DFT results

When the silver manganese vanadium sulfide Ag<sub>3</sub>Mn<sub>3</sub>VS<sub>8</sub> in R-3m, No. 166 (+0.75% biaxial strain parallel to (0001)) is calculated with HISS, the net magnetization is 0.87 Bohr magnetons per atom.
We ran r2SCAN+SOC on In7Te in Fm-3m (+1.5% uniaxial strain along [110]) (remark: doubtful: the k-mesh, or the interpolation on it, may be too coarse) and found that its electronic density of states near the Fermi level (within about 0.2 eV) is 0.359 states/eV per atom.
When Ta2MoCoIr2Si3 in Amm2 is calculated with LDA, the electronic density of states near the Fermi level (within about 0.2 eV) is 0.824 states/eV per atom.
When the scandium cobalt tin germanide Sc<sub>2</sub>Co<sub>4</sub>SnGe in P4/nmm, No. 129 is calculated with r2SCAN, the electronic density of states near the Fermi level (within about 0.4 eV) is 0.481 states/eV per atom, the spin polarization around the Fermi energy is 20.24 %, the arithmetic mean of the Voigt and Reuss shear moduli is 84.62 GPa, the aggregate Young's modulus Y (VRH) is 214.1 GPa, the elastic tensor component C<sub>11</sub> is 270.0 GPa and the elastic tensor component C<sub>12</sub> is 78.35 GPa.
When C10H10FeN4O10 in P-1 (at 1.5 GPa) is calculated with rVV10, the maximum local spin moment is 3.484 μ_B.
When Sn<sub>3</sub>Ge<sub>3</sub>Se<sub>2</sub>Te<sub>4</sub> in Cm, No. 8 is calculated with rev-vdW-DF2 (remark: doubtful), the m<sub>h</sub>* (harmonic average over directions) is 0.321 m_0.
We ran r2SCAN on ZrIr<sub>6</sub>Al intermetallic in P4/mmm, No. 123 (uniaxial strain ε = +1% along [001]) and found that its a-axis lattice constant is 3.905 Å, its unit-cell edge length c is 7.775 Å, its crystallographic density D<sub>x</sub> is 17.81 g/cm3, its mean nearest-neighbour distance is 2.715 Å, its shortest Ir nearest-neighbour distance is 2.700 Å and its distance from Ir to its farthest first-shell neighbor is 2.812 Å.
We ran MGGAC on the calcium iridium zinc carbide Ca<sub>2</sub>IrZnC in P4/mmm, No. 123 (15 GPa) and found that its electronic density of states near the Fermi level (within about 0.2 eV) is 0.417 states/eV per atom.
We ran r2SCAN on Mn<sub>5</sub>Zn intermetallic in Cmmm, No. 65 (with the lattice vectors of Mn<sub>5</sub>Al) (remark: doubtful) and found that its electronic density of states near the Fermi level (within about 0.2 eV) is 0.853 states/eV per atom, its spin polarization around the Fermi energy is 4.48 % and its maximum local spin moment is 3.024 μ_B.
When HfZrS3Se in Cm is calculated with HSE06+D3(BJ), the calculated minimum direct energy gap is 1.574 eV.
When the sodium lanthanum yttrium selenide Na<sub>2</sub>LaYSe<sub>4</sub> in P2/m, No. 10 is calculated with TASK, the calculated band-gap energy is 3.23 eV.
We ran SevenNet-0+D3(BJ) (machine-learned potential) on the scandium yttrium gallium nitride ScY<sub>6</sub>GaN<sub>8</sub> in P3m1, No. 156 and found that its frequency of the lowest Γ-point optical mode (negative values denote imaginary frequencies) is 64.79 1/cm.
We ran PBEsol+D3(BJ) on Na<sub>2</sub>SiS<sub>3</sub> in Cmc2<sub>1</sub>, No. 36 and found that its calculated minimum direct energy gap is 3.106 eV.
When ordered Ta<sub>0.75</sub>Nb<sub>0.25</sub>C in Fmm2, No. 42 is calculated with r2SCAN+rVV10 (remark: doubtful: it includes the strain energy of another functional's geometry), the enthalpy of formation is -0.29 eV/atom.
We ran GFN1-xTB (tight binding) on Ge<sub>3</sub>Si<sub>4</sub>C<sub>3</sub> in Cm, No. 8 (12 GPa) (remark: doubtful: it relaxed to a cell whose proportions differ from the given one's by over 8%) and found that its volume is 14.3 A^3/atom.
We ran AM05 on the palladium boride Pd<sub>2</sub>B in Pnnm, No. 58 and found that its electronic density of states near the Fermi level (within about 0.2 eV) is 0.279 states/eV per atom.